Simulation summary

Formula & System & Method & Remark & Result \\
\hline
SiO$_2$-on-Si$_3$N$_4$ structure & Si dangling bond (backed by three N) with Al in place of the Si (charge -1; spin moment 1 μB; 2.1 Å into the amorphous Si3N4 from the interface; nearest its centre are Al at 0.0 Å, N at 1.8 Å and N at 1.9 Å) in a stack & PBEsol on HSE06 geometries & atoms' shifts narrowly missed their lab check; one small model of the interface & defect-induced Si 2p XPS binding energy shift in the initial-state approximation for an atom located 3.2 Å from the center of the defect, ranked 2nd of the 3 types there in descending order of value -0.88 eV; defect-induced Si 2p BE shift without final-state effects (one atom 3.2 Å from the defect center, maximum signed value of the 3 site types there) -0.82 eV; initial-state shift in the 1s binding energy of one oxygen atom caused by the defect centered 3.4 Å away -0.64 eV; initial-state shift in the 1s binding energy of one nitrogen atom caused by the defect centered 3.4 Å away -0.68 eV; defect-induced N 1s XPS binding energy shift in the initial-state approximation for the one atom of the lower-valued of 2 types located 3.5 Å from the center of the defect -0.68 eV; defect-induced chemical shift of the nitrogen 1s binding energy (initial state, one atom, higher-valued of 2 environments at 3.5 Å from the defect centre) -0.53 eV \\
4H-silicon carbide & complex formed by a vanadium substitutional on silicon and a fluorine substitutional on carbon, global-minimum configuration found for each charge state & DD-r2SCAN & not checked against measurements & relaxation volume in charge state +2 with the Fermi level at the valence band maximum 8.0 Å3; charge-state +2 relaxation volume, Fermi level pinned to the conduction band edge 9.0 Å3; slope of defect formation energy vs. (001) biaxial tensile strain, charge state +2, Fermi level at VBM -298 meV/%; dE_f/dε for uniaxial stress ∥ [100] (ε > 0 in tension, q = +2, E$_F$ = E$_{VBM}$, min. over orientations) -121 meV/%; formation energy change per unit tensile strain under [100] uniaxial stress, highest value over orientations, q = +2, E$_F$ at the valence band maximum -118 meV/% \\
low-cristobalite SiO$_2$ (101) facet terminated by single silanols at 4.9/nm² & surface O atom (bonded to H and Si, and to In of the adsorbate; level with the adsorbate-free surface's top heavy atom) beside the adsorbed product of the step O-InEt2* + O3 → O-InEt(OOOEt)* (earlier: InEt3 binds at O-H and loses Et as C2H6), coverage 0.61 × 10¹⁴ cm⁻² & PBEsol ΔSCF on r2SCAN+rVV10 geometries & its lab check passed, but had no case like this; the product may have lower forms & binding energy E$_b$ of the oxygen 1s level with respect to the vacuum level of the surface without adsorbates (calibrated to one measured line) 539.17 eV; O 1s CLS relative to the substrate component 1.23 eV \\
gallium nitride & Li$_{\mathrm{i}}$–Ca$_{\mathrm{Ga}}$, charge +1, spin 1/2, about Cs symmetry, nucleus: Ga with 4 N at 1.93 to 1.95 Å, 4.6 Å from the atom with the most spin, mean of 2 alike & DFT-HSE06 & the isotropic part lacks core polarization & isotropic hf interaction constant a of ⁶⁹Ga -4.38 MHz; dipolar hyperfine coupling T(⁶⁹Ga) (A∥ = A$_{iso}$ + 2T) 3.44 MHz \\